RPBE//rev-vdW-DF2 run on the reaction CH3C(O)O* + O* → CH2C(O)O* + OH* on Ru(10-15) (remark: the barrier may be too low, as DFT didn't follow the whole path) finished: activation barrier with respect to the separately adsorbed reactants = 2.26 eV
optB88-vdW//rev-vdW-DF2 run on the reaction CH2C* + O* → CHC* + OH* on Mo(111) (remark: the same calculation in rev-vdW-DF2 missed its lab check) finished: activation barrier with respect to the separately adsorbed reactants = 1.02 eV
RPBE//rev-vdW-DF2 run on elementary step cyclo[C(CHC)CCHCHCH]* + O* -> cyclo[C(CHC)CCCHCH]* + OH* on the Ir(111) surface finished: activation barrier with respect to the separately adsorbed reactants = 1.38 eV
RPBE//rev-vdW-DF2 run on elementary step Rh(CH2CHCH2)2* + O* → Rh(CH2CHCH2)(CH2CHCH)* + OH* on Rh(211) finished: activation barrier with respect to the separately adsorbed reactants = 1.45 eV